Crystal & System & Theory & Remark & Result \\
\hline
orthorhombic Hf$_{0.5}$Zr$_{0.5}$O$_2$ film between (001)-oriented tungsten electrodes, with 6.0 extra oxygen atoms per square nanometer & added F atom (bonded to 2 Hf at 2.23 to 2.45 Å and 1 W at 2.31 Å; 1.9 Å into the orthorhombic Hf0.5Zr0.5O2 from the electrode's outer plane that the polarization points away from) at F on O's site (1.9 Å into the orthorhombic Hf0.5Zr0.5O2 from the electrode's outer plane that the polarization points away from) in a stack & PBEsol ΔSCF on r²SCAN geometries & atoms' shifts narrowly missed their lab check; one small model of the interface; the stack has a lower, rebuilt form; the oxide's binding energies are probably too high & F 1s core-electron binding energy (CEBE) from the Fermi level, with one-line calibration to experiment 685.02 eV \\
non-polar orthorhombic (Pbcn) HfO2 & clamped to the polar phase's (001) plane at -1% biaxial strain, in its own lowest orientation & HSE06 on r²SCAN+rVV10 geometries & not checked against measurements & calculated energy band gap 6.59 eV \\